crystal  symmetry  functional  remark  net moment [μB per atom]
MnP-type palladium monogermanide  -  GGA-PBEsol  -  0.00
Ba4Pd3  No. 12  r²SCAN  the magnetic order is undecided  0.04
betaII-lithium cobalt orthosilicate  -  r2SCAN+U  -  0.00
In2Se2S  No. 109  r2SCAN+rVV10  -  0.00
ZrV4O12  No. 5  HSE  -  0.00
SrLaMnNbO6  No. 7  r²SCAN  -  0.00
Li3Ta7O19  No. 176  HSE  -  0.00
Mg2CuAl  No. 63  r²SCAN  -  0.00
perovskite neodymium scandium oxide  -  r2SCAN+rVV10  4f moments left out  0.00
ScAuIn  No. 190  r²SCAN  -  0.00
V5SiC2  No. 63  r²SCAN  -  0.00
Sc4Se3S  No. 164  r²SCAN  -  0.00